First-principles data

zirconium lanthanum barium germanium oxide glass (La/(Zr+La+Ba+Ge) = 0.38, Ba/(Zr+La+Ba+Ge) = 0.15, Ge/(Zr+La+Ba+Ge) = 0.07) by r2SCAN+rVV10 (remark: a learned potential made the glass) -> harmonic heat capacity (100 K) 0.180 J/(g K), harmonic heat capacity (150 K) 0.257 J/(g K), harmonic heat capacity (200 K) 0.313 J/(g K), harmonic heat capacity (250 K) 0.352 J/(g K), harmonic heat capacity (300 K) 0.379 J/(g K), harmonic heat capacity (400 K) 0.413 J/(g K)
Se-Ge-S glass (19 at.% Ge and 9 at.% S, balance Se) by r2SCAN+rVV10 (remark: a learned potential made the glass) -> harmonic heat capacity (500 K) 0.331 J/(g K), harmonic heat capacity (600 K) 0.334 J/(g K)